ordered Mg₀.₅Zn₀.₅O (Pmc2₁), Naᵢ, ordered alloy
functional: r2SCAN with HSE06 band edges + a hydrogenic model with r2SCAN's band mass
remark: a lower state may be missing; the host's gap may be too narrow
transition level above valence band (+1/0): 3.78 eV
transition level below conduction band (+1/0): 0.08 eV

GaAl3P4 (P-43m), Ni on Al's site, an ordered alloy
functional: HSE06 hybrid DFT
remark: less sure for a partly filled d or f shell; this method missed its lab check
transition level above valence band (0/-1): 0.60 eV
transition level below conduction band (0/-1): 1.71 eV

rutile SnO₂ (P4₂/mnm), vanadium-on-tin substitution, global-minimum configuration found for each charge state
functional: DD-r2SCAN
remark: not checked against measurements
transition level above valence band (+1/0): 1.43 eV
pressure coefficient of the transition level's height above the valence band (+1/0): 7 meV/GPa
pressure coefficient of the transition level's depth below the conduction band (+1/0): 46 meV/GPa

zinc-blende GaAs (F-43m), W on Ga's site, in its lowest form at each charge
functional: HSE06 hybrid DFT
remark: the spin is unsure
transition level above valence band (+1/0): 0.93 eV
pressure coefficient of the transition level's height above the valence band (+1/0): -13 meV/GPa
pressure coefficient of the transition level's depth below the conduction band (+1/0): 130 meV/GPa

ordered PbZr₀.₅Ti₀.₅O₃ (R3m), Pd_Ti
functional: r2SCAN with HSE06 band edges
remark: less sure for a partly filled d or f shell; a charge may not be stable; the host's gap is unsure
transition level above valence band (0/-1): 2.02 eV
transition level below conduction band (0/-1): 1.86 eV
transition level above valence band (-1/-2): 2.12 eV
transition level below conduction band (-1/-2): 1.76 eV

cubic diamond (C), W_C, total spin moment of 2 μB in the 0 charge state and 1 μB in the -1 charge state
functional: DD-r2SCAN
transition level above valence band (0/-1): 4.49 eV
transition level below conduction band (0/-1): 1.10 eV

GaN, (Nᵢ–Ge_Ga) defect complex, global-minimum configuration found for each charge state
functional: HSE06 hybrid DFT
remark: not checked against measurements
transition level above valence band (+1/0): 1.80 eV
pressure coefficient of the transition level's height above the valence band (+1/0): -3 meV/GPa
pressure coefficient of the transition level's depth below the conduction band (+1/0): 41 meV/GPa

Bi₃SbTe₆ (R3̄m), Taᵢ, ordered alloy
functional: HSE06 hybrid DFT
remark: a lower state may be missing; spin-orbit coupling matters here, and is left out; less sure for a partly filled d or f shell; a charge may not be stable; an unsure finite-size correction; this method missed its lab check
transition level above valence band (+5/+3): 0.21 eV
transition level below conduction band (+5/+3): 0.51 eV

ordered Sc₀.₁₂₅Al₀.₈₇₅N (Cm), Clᵢ, ordered alloy
functional: r2SCAN with HSE06 band edges
remark: a lower state may be missing; not converged with the cell's size; the host's gap may be too narrow
transition level above valence band (+1/-1): 3.15 eV
transition level below conduction band (+1/-1): 2.19 eV

beta-Ga₂O₃, Zn_Ga, on Ga bonded to 4 O at 1.84 Å on average, magnetization 1 μB per cell at charge 0 and 0 μB per cell at charge -1, not the lowest-energy form at charge -1
functional: HSE06 hybrid DFT
transition level above valence band (0/-1): 1.01 eV
transition level below conduction band (0/-1): 3.20 eV
expt.: Ga2O3 (β, C2/m): defect level above the valence band = 0.79 eV (film, for Zn, deep acceptor, Zn on Ga site, Mg-Zn co-doped, optical absorption)

CuAu-ordered GaAlAs2 (P-4m2), Sr on Al's site, an ordered alloy
functional: HSE06 hybrid DFT
remark: not checked against measurements
transition level above valence band (0/-1): 0.60 eV
transition level below conduction band (0/-1): 1.25 eV

alpha-Al₂O₃, (V_O–C_Al) defect complex, total magnetization (μB): 0 for q = +3, 1 for q = +2, metastable minimum for q = +2
functional: r2SCAN meta-GGA
remark: it has rearranged away from the named sites; one charge is never the lowest (negative U); an unsure charge correction; this method missed its lab check
transition level above valence band (+3/+2): 3.16 eV
transition level below conduction band (+3/+2): 3.99 eV

an extra Pb atom in hydrogenated amorphous silicon nitride (SiN:H) with 20% H, mean over cells' lowest sites
functional: HSE06 on r2SCAN geometries
remark: not checked against measurements; the glass is a bond-switching model; the guest binds to a flaw of the glass in some cells
transition level above valence band (+4/+2): 0.35 eV
transition level above valence band (+2/0): 2.34 eV

AlAs, O_As, total spin moment of 0 μB in the +1 charge state and 1 μB in the 0 charge state
functional: r2SCAN meta-GGA
remark: this method missed its lab check
transition level above valence band (+1/0): 1.15 eV
transition level below conduction band (+1/0): 0.66 eV

added gallium atom in amorphous SiO₂ with OH/Si = 1/6, mean over the most stable site of each cell
functional: r2SCAN meta-GGA
remark: not checked against measurements; the glass is a bond-switching model
transition level above valence band (+3/+1): 0.57 eV
transition level above valence band (+1/0): 4.33 eV

Si-rich a-SiN:H (13% H) containing one added Ni atom, mean over the most stable site of each cell
functional: DD-PBE0 on r2SCAN geometries
remark: not checked against measurements; the glass is a bond-switching model; charge or spin leaves the guest in some cells
transition level above valence band (0/-1): 2.80 eV